Calculated properties

Formula  Space group  System  Theory  Remark  Result
zinc-blende GaP  F-43m  Si on Ga's site next to a vacancy of Ga, charge -2, Cs symmetry, local vibrational mode: the 3rd highest of 4  r²SCAN  -  ²⁸Si→³⁰Si isotope shift of the harmonic frequency for the defect's Si atom -7.5 cm-1
bare Ni(111)  -  ordered monolayer of the phosphonic acid C10H6F17O3P (R-PO(OH)2 → RPO3H* + ½ H2, R = 1H,1H,2H,2H-perfluorodecyl), 2.75 molecules per nm², 1 per cell  optB88-vdW on rev-vdW-DF2 geometries  not checked against measurements; noisy by about 0.05 eV  work function of the bare surface 5.38 eV
bixbyite diindium trioxide  -  Sn-O pair (Sn<sub>In</sub>–O<sub>i</sub>), charge 0, spin 1/2, on the In site with 6 O at a mean 2.19 Å, about C1 symmetry, nucleus: In with 6 O at 2.12 to 2.28 Å, 2.53 Å from the atom with the most spin  r2SCAN on HSE06 geometries  this charge is never the stable one; the isotropic part lacks core polarization  A<sub>iso</sub>(¹¹⁵In) -103 MHz; anisotropic ¹¹⁵In hyperfine interaction constant b (A∥ = a + 2b) 3.07 MHz
hydroxyl-covered monoclinic HfO<sub>2</sub>(001) with a bridging OH density of 7.6 × 10¹⁴ cm⁻²  -  C atom (bonded to 3 H and C) of intact adsorbed EtSH, surface coverage 0.95 nm⁻²  HSE06 ΔSCF on r2SCAN+rVV10 geometries  not checked against measurements  C 1s core-level shift (CLS) with respect to carbon bonded to 3 H and one C in the free ethanethiol molecule -0.45 eV
Al<sub>3</sub>Sc (scandium trialuminide)  Pm-3m  AuCu₃-type structure, shear strain on (110) in [001], with all other stresses allowed to relax  r²SCAN  this method missed its lab check; in r2SCAN an instability sets in before the peak  theoretical strength in shear τ<sub>th</sub> (first local maximum of the Cauchy stress) 17.2 GPa; τ<sub>ideal</sub>/G 0.198
C (carbon)  Fd-3m  Be-Ge pair (Be<sub>C</sub>–Ge<sub>C</sub>), charge -1, spin 1/2, about C3v symmetry, nucleus: C with 4 C at 1.52 to 1.56 Å, 2.67 Å from the atom with the most spin, mean of 3 alike  PBEsol on HSE06 geometries  -  ¹³C isotropic hyperfine parameter a<sub>iso</sub> 8.39 MHz; b(¹³C) (where A∥ = a + 2b) 1.80 MHz; spin density integrated over the atom's Voronoi cell 0.014 electrons
α-cristobalite SiO2(101) with 4.9 single silanols per nm²  -  band of the skeletal bend at C bonded to O and Ru (mixed with the skeletal bend at Ru bonded to seven C and O; the 3rd highest in wavenumber of 3 such; one mode per cell) at the reacting site before the step O-Ru(C5H5)(CO)2* + H2O → O-Ru(OH)(CO)2* + CpH (earlier: RuCpEt(CO)2 binds at O-H and loses Et as C2H6), 1.6 nm² cell  r2SCAN+rVV10  not checked against measurements  IR band intensity per simulation cell (electric field along the surface normal) 5.4 km/mol
an O vacancy with added H near the interface of amorphous Al2O3 on amorphous SiO2  -  1.2 Å into the amorphous Al2O3 from interface 2  r²SCAN  one site in one model; not checked against measurements  binding energy relative to interstitial H 4.3 Å into amorphous SiO<sub>2</sub>, bound positive, Fermi level at the amorphous Al<sub>2</sub>O<sub>3</sub> conduction band edge 1.18 eV
bare β-Ga2O3(010)  -  band of the antisymmetric Mo-O stretch of O bonded to Ga and Mo (mixed with the Ga-O stretch of O bonded to Ga and Mo; one mode per cell) at the reacting site after the step MoO2Cl2 → MoO2Cl* + Cl*, 1.4 nm² cell  r2SCAN+rVV10  not checked against measurements; other bonds also changed, which the equation doesn't show; the product may have lower forms  IR band intensity per simulation cell (electric field along the surface normal) 27 km/mol
amorphous multicomponent oxide with In, Ga and Zn cations in a mole ratio of 2:1:3  -  O atom (bonded to 3 In and 1 Zn; 3.56 Å from the defect) at an O vacancy holding one H (charge +1; as H on metal; the missing O was bonded to 2 In and 2 Zn; nearest metals Zn at 2.0 Å, In at 2.3 Å, In at 2.3 Å, Zn at 3.0 Å and Zn at 3.1 Å)  HSE06 on r2SCAN geometries  such values missed their lab check; a learned potential made the glass  C_Q(¹⁷O) 3.73 MHz
gas-phase ligand exchange via proton transfer PtF<sub>6</sub> + HN(CH<sub>3</sub>)<sub>2</sub> → Pt(N(CH<sub>3</sub>)<sub>2</sub>)F<sub>5</sub> + HF  -  -  r2SCAN-D4//ωB97X-D3(BJ)  the same calculation in ωB97M-V missed its lab check on activation energies; spin-contaminated; strong spin-orbit coupling is left out  singlet TS enthalpy relative to isolated reactants (T = 298 K) -78.5 kJ mol⁻¹
Ta at the Σ13 (431)[-111] symmetric tilt grain boundary in fcc Cu  -  substituting for Cu, 1.02 solute atoms per nm²  LAK + Landauer transport  the same calculation in r2SCAN missed its lab check on pure metals' clean boundaries; may not be converged  excess specific resistance relative to the clean boundary 0.184 fΩ m²; resistance-area product 0.330 fΩ m²; ⟨R⟩, average electron reflection probability 27.6 %; Landauer conductance per unit area 0.8363 ×10¹⁵ S/m²
3C-SiC  F-43m  Ga on Si's site, 3C polytype, charge 0, spin 1/2, about C3v symmetry, nucleus: Si with 4 C at 1.87 to 1.89 Å, 4.9 Å from the atom with the most spin, mean of 3 alike  HSE06  the isotropic part lacks core polarization  smallest-magnitude principal value of the ²⁹Si hyperfine tensor -0.59 MHz; ²⁹Si hyperfine parameter A<sub>2</sub> (principal values ordered by magnitude) 5.44 MHz; largest-magnitude principal component of A(²⁹Si) 5.63 MHz
sapphire (aluminum(III) oxide)  -  Mg-Si pair (Mg<sub>Al</sub>–Si<sub>Al</sub>), charge +1, spin 1/2, about C1 symmetry, nucleus: O with 4 Al at 1.88 to 2.04 Å, 2.47 Å from the atom with the most spin  r2SCAN on HSE06 geometries  in a test radical the isotropic part was over 25% off the all-electron value  isotropic ¹⁷O hyperfine constant A<sub>iso</sub> -27.7 MHz; axial component of the ¹⁷O hyperfine tensor, (A∥ − A<sub>iso</sub>)/2 -31.1 MHz
wurtzite AlN  P63mc  Ge on Al's site next to S on N's site, charge -1, spin 1/2, about Cs symmetry, nucleus: Al with 4 N at 1.86 to 1.91 Å, 4.79 Å from the atom with the most spin, mean of 3 alike  HSE06  the sign means little, as η is near 1  aluminum-27 nuclear quadrupole coupling eQV_zz/h -2.43 MHz; EFG asymmetry (V<sub>xx</sub> − V<sub>yy</sub>)/V<sub>zz</sub> 0.98
shorted capacitor of wurtzite Al0.67Sc0.33N (0001) on Pt(111) and under Nb-ended NbN(111)  -  8 cation planes thick, ordered alloy with zigzag chains of the rarer cation, fcc Pt and rock-salt NbN strained to fit the film, abrupt single-domain model, polarized away from the top interface  spin-polarized r2SCAN+rVV10 on geometries relaxed without spin  the same calculation in HSE06 missed its lab check; the top electrode is strained by up to 5.0%  electron Schottky barrier height with polarization pointing away from the interface 1.24 eV; electron barrier Φ<sub>e</sub> at the interface with positive bound polarization charge 2.24 eV; hole injection barrier at the electrode from which the polarization points away 2.13 eV; φ<sub>Bp</sub> at the interface where P points from the film into the electrode 1.13 eV